First-principles data

Q: What does r2SCAN meta-GGA give for an O atom (bonded to 1 Ga and 2 Zn; 3.16 Å from the defect) at interstitial H (charge -1; as H on metal; nearest metals In at 1.9 Å, In at 2.1 Å, Ga at 3.1 Å, Ga at 3.1 Å and Zn at 3.4 Å) in low-density a-InGaZnO4 model with ρ = 5.24 g·cm⁻³ (remark: not checked against measurements; a learned potential made the glass; usually not the lowest form at this charge; without the cell's charged background, about 0.2 eV higher per unit of positive charge; with the core hole its sign may differ)?
A: The O 1s BE shift (initial state only) vs. mean O BE of the defect-free film is -0.20 eV and the O 1s binding energy shift without final-state effects, relative to the same atom in the absence of the defect is -0.05 eV.

Task: estimate the r2SCAN meta-GGA result for an O atom (bonded to 2 In and 1 Zn; 3.17 Å from the defect) at an O vacancy holding one H (charge +1; as H on metal; the missing O was bonded to 4 In; nearest metals In at 2.0 Å, In at 2.3 Å, In at 2.5 Å, In at 2.7 Å and In at 3.6 Å) in amorphous multicomponent oxide with In, Ga and Zn cations in a mole ratio of 2:1:1 (remark: not checked against measurements; a learned potential made the glass; without the cell's charged background, about 0.2 eV higher per unit of positive charge; with the core hole its sign may differ).
Answer: O 1s BE shift (initial state only) vs. mean O BE of the defect-free film -0.27 eV and O 1s binding energy shift without final-state effects, relative to the same atom in the absence of the defect 0.01 eV

Q: What does r2SCAN meta-GGA give for an O atom (bonded to 3 Ga; 3.95 Å from the defect) at an O vacancy (charge 0; the missing O was bonded to 2 Ga and 2 Zn; nearest metals Zn at 1.6 Å, Ga at 1.6 Å, Zn at 2.2 Å, Ga at 2.3 Å and Ga at 3.2 Å) in amorphous Ga-Zn oxide (Ga:Zn = 5:1) (remark: not checked against measurements; a learned potential made the glass; with the core hole its sign may differ)?
A: The O 1s BE shift (initial state only) vs. mean O BE of the defect-free film is -0.02 eV and the O 1s binding energy shift without final-state effects, relative to the same atom in the absence of the defect is 0.07 eV.

Task: estimate the r2SCAN meta-GGA result for an O atom (bonded to 2 In, 1 Ga and 1 Zn; 3.35 Å from the defect) at interstitial H (charge -1; as H on metal; nearest metals Zn at 1.7 Å, Zn at 1.8 Å, In at 2.4 Å, In at 3.2 Å and Ga at 3.2 Å) in amorphous multicomponent oxide with In, Ga and Zn cations in a mole ratio of 4:2:3 (remark: not checked against measurements; a learned potential made the glass; usually not the lowest form at this charge; includes a lasting rearrangement of the glass; without the cell's charged background, about 0.2 eV higher per unit of positive charge; with the core hole its sign may differ).
Answer: O 1s BE shift (initial state only) vs. mean O BE of the defect-free film 0.23 eV and O 1s binding energy shift without final-state effects, relative to the same atom in the absence of the defect 0.04 eV

Task: estimate the r2SCAN meta-GGA result for an O atom (bonded to 2 In, 1 Ga and 1 Zn; 2.76 Å from the defect) at an O vacancy holding two H (charge 0; as two H on metals; the missing O was bonded to 3 In and 1 Ga; nearest metals Ga at 1.9 Å, In at 2.3 Å, In at 2.3 Å, In at 2.4 Å and In at 3.5 Å) in amorphous multicomponent oxide with In, Ga and Zn cations in a mole ratio of 5:1:3 (remark: not checked against measurements; a learned potential made the glass; with the core hole its sign may differ).
Answer: O 1s BE shift (initial state only) vs. mean O BE of the defect-free film 0.28 eV and O 1s binding energy shift without final-state effects, relative to the same atom in the absence of the defect 0.24 eV

Q: What does r2SCAN meta-GGA give for an O atom (bonded to 1 In and 3 Zn; 4.00 Å from the defect) at an O vacancy (charge 0; the missing O was bonded to 1 In and 3 Zn; nearest metals Zn at 1.7 Å, Zn at 1.9 Å, In at 2.2 Å, Zn at 2.4 Å and Zn at 3.1 Å) in amorphous In-Zn oxide (In:Zn = 1:3) (remark: not checked against measurements; a learned potential made the glass; it may ionize in a larger cell; with the core hole its sign may differ)?
A: The O 1s BE shift (initial state only) vs. mean O BE of the defect-free film is 0.19 eV and the O 1s binding energy shift without final-state effects, relative to the same atom in the absence of the defect is 0.01 eV.